Computed values

Formula	Space group	System	Functional	Remark	Copper interstitial migration energy along the most favorable pathway (HSE06) [eV]
monoclinic Al3Nd5O18Ti3	C2/m, #12	ion: Cu, by: interstitial, directions: 1	HSE06 (on a learned potential's structures, which DFT didn't relax again where its forces were small, with any size correction from that potential's own relaxations, and in HSE06's lattice)	-	5.12
triclinic Ga4Mg9Ni6O21	P1, #1	-	HSE06 (on a learned potential's structures, which DFT didn't relax again where its forces were small, with any size correction from that potential's own relaxations, and in HSE06's lattice)	-	2.20
triclinic Cr2Ni8O11	P-1, #2	-	a search for hops corrected in HSE06 (with a learned potential, which alone relaxed some or all structures)	-	4.81
cubic Lu2O7Si2	Fd-3m, #227	ion: Cu, by: interstitial, directions: 1	a search for hops corrected in HSE06 (with a learned potential, which alone relaxed some or all structures)	-	2.08
monoclinic Ca2H2Mg3O8Si2	P2_1/c, #14	ion: Cu, by: interstitial, directions: 1	a search for hops corrected in HSE06 (with a learned potential, which alone relaxed some or all structures)	-	1.62
cubic Mg3O8V2	P4_332, #212	ion: Cu, by: interstitial, directions: 1	HSE06 (on a learned potential's structures, which DFT didn't relax again where its forces were small, with any size correction from that potential's own relaxations, and in HSE06's lattice)	-	2.33
monoclinic Lu2Mg3O6	C2/c, #15	ion: Cu, by: interstitial, directions: 1	a search for hops corrected in HSE06 (with a learned potential, which alone relaxed some or all structures)	-	3.42
cubic Mg2O8Ti3	P4_332, #212	ion: Cu, by: interstitial, directions: 1	HSE06 (on a learned potential's structures, which DFT didn't relax again where its forces were small, with any size correction from that potential's own relaxations, and in HSE06's lattice)	-	1.99
ZrTi2O6	Pnma	ion: Cu, by: interstitial, directions: 1	a search for hops corrected in HSE06 (with a learned potential, which alone relaxed some or all structures)	-	2.60
La4Ti3O12	P21/c	ion: Cu, by: interstitial, directions: 1	a search for hops corrected in HSE06 (with a learned potential, which alone relaxed some or all structures)	-	2.83
monoclinic Mg10Ni5O21Sc4	C2/m, #12	ion: Cu, by: interstitial, directions: 1	HSE06 (on a learned potential's structures, which DFT didn't relax again where its forces were small, with any size correction from that potential's own relaxations, and in HSE06's lattice)	-	3.65
BaLa2O4	P21/m	-	a search for hops corrected in HSE06 (with a learned potential, which alone relaxed some or all structures)	here with no correction for the supercell's size	0.94